Computed values

| Compound | Symmetry | Functional | Wavenumber of the lowest-lying optical phonon at the Brillouin zone centre (negative if imaginary) [cm^-1] |
|---|---|---|---|
| CaAuLi | Imm2, orthorhombic | PET-OMAD-S (machine-learned potential) | 54.72 |